crystal & space group & case & method & remark & total magnetic moment per atom [μB/atom] & observed \\
\hline
TiInO3 & R3c & - & DFT (PBE) & - & 0.14 & - \\
monoclinic VCr$_2$Se$_2$Te$_4$ & C2/m & 2D sheet, 2-layer stack & rVV10 & - & 0.63 & - \\
cubic Fe$_8$CN & Fm$\bar{3}$m & - & AM05 & - & 1.89 & - \\
Y$_2$C & - & thin (11$\bar{2}$0)-oriented layer, approx. thickness 7 Å, Ti instead of the outermost Y & hybrid DFT (HSE06) & - & 0.32 & - \\
Mn3Ga & P-6m2 & - & DFT (r2SCAN) & doubtful & 0.58 & Mn3Ga (D0_22, I4/mmm): saturation moment per atom = 0.1 μB \\
B2 FeRh & - & - & DFT (PBEsol) & - & 2.09 & saturation moment per atom = 1.85 μB (CsCl-type, polycrystal, 52.0 at.% Rh; high-temperature ferromagnetic phase, extrapolated to 0 K, magnetization) \\
orthorhombic Hf$_2$CrN$_3$ & Fmmm & - & DFT (PBEsol) & - & 0.43 & - \\
L12 Fe$_3$Pd & Pm$\bar{3}$m & (111) face, 4.2 Å thick & DFT (PBEsol) & - & 2.15 & - \\
monoclinic MnCoGe$_2$ & C2/m & (100) face, 5.5 Å thick & DFT (PBEsol) & - & 0.88 & - \\
hexagonal CoCu & P$\bar{6}$m2 & (11$\bar{2}$0) face, 6.2 Å thick & DFT (PBEsol) & - & 0.86 & - \\
L12 Ni3Fe & Pm-3m & (111) surface, 6.0 Å film & DFT-LDA & - & 1.21 & - \\
trigonal CrCl$_3$ & P3$_2$12 & 2D sheet, 2-layer stack & rev-vdW-DF2 & - & 0.75 & - \\
tetragonal MnFeAl$_2$Sn$_2$ & P$\bar{4}$m2 & (001) face, 12.0 Å thick & DFT (PBEsol) & - & 0.32 & - \\
orthorhombic Co$_2$Ge & Pnma & - & DFT (PBEsol) & - & 0.27 & - \\
CrAs & Pnma & - & DFT (r2SCAN) & - & 1.45 & CrAs (zincblende, F-43m): saturation moment per atom = 1.5 μB (film, 300 K, epitaxial on GaAs(001), field in plane, SQUID magnetometry) \\
monoclinic ordered FeS$_{0.5}$Te$_{0.5}$ & P2$_1$/m & - & PBE+D3(BJ) & doubtful & 0.25 & - \\
hexagonal Co$_3$Ge$_2$ & P$\bar{6}$m2 & (11$\bar{2}$0) face, 3.9 Å thick & DFT (PBEsol) & - & 0.62 & - \\
VO$_2$ & - & thin (100)-oriented layer, approx. thickness 9 Å, Se instead of the outermost O & AM05 & - & 0.35 & - \\
monoclinic RuCo$_4$ & C2/m & - & vdW-DF-C09 & - & 0.88 & - \\
L11 CoPt & R-3m & (10-10) surface, 3.9 Å film & DFT (PBE) & - & 1.22 & - \\
cubic Co$_3$Ru & Pm$\bar{3}$m & - & DFT (PBE) & - & 0.90 & - \\
tetragonal PrNi$_2$B$_2$C & I4/mmm & (100) face, 3.6 Å thick & DFT (PBEsol) & - & 0.34 & - \\
ordered CrICl$_{0.5}$Br$_{1.5}$ & - & 2D sheet & DFT (PBE) & - & 0.75 & - \\
MnP & - & (100) film, about 8 Å thick, with As for the outermost P & DFT (PBE) & - & 1.04 & - \\
rock-salt CoH & - & - & DFT (r2SCAN) & - & 0.68 & - \\
B2 CoTi & - & (110) face, 6.3 Å thick & DFT (r2SCAN) & doubtful & 0.12 & - \\
FeCoNi & I4mm & (100) surface, 4.9 Å film & revPBE & - & 1.71 & - \\
CdCl2-type CoCl2 & R-3m & - & r2SCAN+rVV10 & - & 1.00 & - \\
C14 Be$_2$Fe & P6$_3$/mmc & (10$\bar{1}$0) face, 10.8 Å thick & DFT (PBEsol) & - & 0.64 & - \\
CoAl & - & thin (001)-oriented layer, film thickness ~12 Å, plane indexed on the ordered lattice & DFT (PBEsol) & - & 0.19 & - \\
CdMnTe2 & P-3m1 & (11-20) surface, 6.1 Å film & DFT (PBEsol) & - & 1.12 & - \\
Cu2Sb-type Fe$_2$As & - & (100) face, 5.5 Å thick & r2SCAN+rVV10 & - & 1.81 & - \\